| crystal | symmetry | system | theory | remark | result |
|---|---|---|---|---|---|
| Ag | Fm-3m, no. 225 | freestanding nanowire (growth direction [110], diameter 2.04 nm), 55-atom repeat unit | PBEsol on rescaled r²SCAN geometries | this method missed its lab check on elements' work functions | work function 4.42 eV |
| layer of adsorbed C₆H₆ on aluminum-terminated Al₃Ti (110) | - | slab cell with a surface area of 1.87 nm² | rev-vdW-DF2 | at best metastable in rev-vdW-DF2; a forced packing, past saturation; lies above a mixture of thinner and denser layers in rev-vdW-DF2 | work function (3.7 per nm²) 4.19 eV |